{"formula": "amorphous InGaZnO4 quenched at 3 K/ps", "case": "Ga atom (bonded to 4 O; 2.73 Å from the defect) at an O vacancy (charge +2; the missing O was bonded to 1 In and 2 Ga; nearest metals Ga at 2.4 Å, Zn at 2.7 Å, Ga at 2.7 Å, In at 2.8 Å and Zn at 2.8 Å)", "xc": "r2SCAN", "remark": "such values missed their lab check; a learned potential made the glass", "quadrupole coupling C_Q of ⁷¹Ga [MHz]": 18.9, "field-gradient asymmetry η": 0.60}